{"compound": "ZrWNb2N4 (zirconium tungsten niobium nitride)", "space_group": "P3m1", "method": "MACE-MPA-0 (machine-learned potential)", "bulk modulus [GPa]": 292}
{"compound": "LiAg3TiS4 (lithium silver titanium sulfide)", "space_group": "P-43m", "method": "DFT-PBEsol", "bulk modulus [GPa]": 39}
{"compound": "La2Al2S (lanthanum aluminum sulfide)", "space_group": "R-3m", "method": "hybrid DFT (HSE06)", "bulk modulus [GPa]": 69}
{"compound": "ordered In0.2Al0.8N", "space_group": "I-4", "method": "PET-OMAD-S (machine-learned potential)", "bulk modulus [GPa]": 182}
{"compound": "YSc2N (yttrium scandium nitride)", "space_group": "R-3m", "method": "DFT-PBEsol", "bulk modulus [GPa]": 75}
{"compound": "ordered Sn0.1Ge0.3Si0.6", "space_group": "Imm2", "method": "BEEF-vdW", "bulk modulus [GPa]": 72}
{"compound": "VNbWC3", "space_group": "I4mm", "method": "PET-MAD-S 1.6 (machine-learned potential)", "bulk modulus [GPa]": 270}
{"compound": "La5TiIn2N2 (lanthanum titanium indium nitride)", "space_group": "I4/mmm", "method": "SevenNet-0 (machine-learned potential)", "bulk modulus [GPa]": 69}
{"compound": "Mg2CdHgTe4", "space_group": "I-4", "method": "SevenNet-0 (machine-learned potential)", "bulk modulus [GPa]": 36}
{"compound": "CaTlSbBr5Cl", "space_group": "P1", "method": "DFT-PBEsol", "bulk modulus [GPa]": 15}
{"compound": "Li4Mg2ZnCdAs4", "space_group": "I-42m", "method": "DFT-PBEsol", "bulk modulus [GPa]": 52}
{"compound": "Hf2N2AtBr", "space_group": "C2/c", "method": "HSE06+D3(BJ)", "bulk modulus [GPa]": 47}
{"compound": "CaHg3F8 (calcium mercury fluoride)", "space_group": "Pm-3m", "method": "PET-MAD-S 1.6 (machine-learned potential)", "bulk modulus [GPa]": 98}
{"compound": "ordered Sn0.25Si0.75O2", "space_group": "P2/m", "method": "DFT (r2SCAN)", "bulk modulus [GPa]": 283}
{"compound": "AgTaWMo", "space_group": "Cmm2", "method": "PET-OMat-S (machine-learned potential)", "bulk modulus [GPa]": 189}
{"compound": "TiCuAl3 intermetallic", "space_group": "P3m1", "method": "PET-MAD-S 1.6 (machine-learned potential)", "bulk modulus [GPa]": 104}
{"compound": "WNi3 intermetallic", "space_group": "P63/mmc", "method": "DFT-PBEsol", "bulk modulus [GPa]": 268}
{"compound": "LaInAlGe2", "space_group": "P3m1", "method": "DFT-PBEsol", "bulk modulus [GPa]": 67}
{"compound": "AlInPBi", "space_group": "Pmm2", "method": "hybrid DFT (HSE06)", "bulk modulus [GPa]": 56}
{"compound": "KBC", "space_group": "P-6m2", "method": "DFT-PBEsol", "bulk modulus [GPa]": 126}
{"compound": "Mn3WB8", "space_group": "Fmmm", "method": "MACE-MPA-0 (machine-learned potential)", "bulk modulus [GPa]": 189}
{"compound": "FeNiAs (iron nickel arsenide)", "space_group": "P-62m", "method": "SevenNet-0 (machine-learned potential)", "remark": "not the ground state", "bulk modulus [GPa]": 113}
{"compound": "SrCaCd2Sn2 intermetallic", "space_group": "P3m1", "method": "PET-OMAD-S (machine-learned potential)", "bulk modulus [GPa]": 44}
{"compound": "Ir2Si (iridium silicide)", "space_group": "Fm-3m", "method": "hybrid DFT (HSE06)", "bulk modulus [GPa]": 282}
{"compound": "ordered Cs0.5Rb1.5Te", "space_group": "P-4m2", "method": "SevenNet-l3i5+D3(BJ) (machine-learned potential)", "bulk modulus [GPa]": 12}
{"compound": "LaMo2Si2C", "space_group": "P4/mmm", "method": "hybrid DFT (HSE06)", "bulk modulus [GPa]": 183}
{"compound": "LaLuZrGa2 intermetallic", "space_group": "I-4m2", "method": "DFT-PBEsol", "bulk modulus [GPa]": 72}
{"compound": "SrPtCuZn intermetallic", "space_group": "R3m", "method": "PET-OMat-S (machine-learned potential)", "bulk modulus [GPa]": 52}
{"compound": "Zr2TiRh intermetallic", "space_group": "P4/mmm", "method": "PET-OMat-S (machine-learned potential)", "bulk modulus [GPa]": 121}
{"compound": "CoNiCuGa2 intermetallic", "space_group": "P3m1", "method": "DFT-PBEsol", "bulk modulus [GPa]": 154}
{"compound": "TaTi2C (tantalum titanium carbide)", "space_group": "P63/mmc", "method": "MACE-MPA-0 (machine-learned potential)", "remark": "doubtful: the cell is unstable against strain in DFT", "bulk modulus [GPa]": 182}
{"compound": "V2CGe", "space_group": "R-3m", "method": "SevenNet-0 (machine-learned potential)", "remark": "doubtful: the cell is unstable against strain in DFT", "bulk modulus [GPa]": 176, "observed": "V2CGe (MAX phase, P63/mmc): bulk modulus = 165 GPa"}